First-principles data

At the r2SCAN meta-GGA level, Th5Ge3B in P63/mcm shows a magnetic moment per atom of 0.00 μB per atom.